Computed values

Ga₃InS₄ in No. 156, V_{In}[0], 32-atom supercell, referenced to the pure elements by rev-vdW-DF2 → formation enthalpy 3.2 eV
PtHfS₂Se₂ in No. 6, Pt_{S}[0] (next to 1 Hf and 2 Pt), 24-atom supercell, referenced to the pure elements by LDA (remark: doubtful: it includes the strain energy of another functional's geometry) → formation enthalpy 2.1 eV
B₃N₂P in No. 8, B_{P}[0] (site 2 of 2), 36-atom supercell, referenced to the pure elements by PBE+D3(BJ) (remark: doubtful: it includes the strain energy of another functional's geometry) → formation enthalpy 0.2 eV
Al₄InCuS₈ in No. 160, Cu_{S}[0] (next to 2 Al, 1 Cu and 1 In), 28-atom supercell, referenced to the pure elements by PET-OMat-S (machine-learned potential) → formation enthalpy 2.8 eV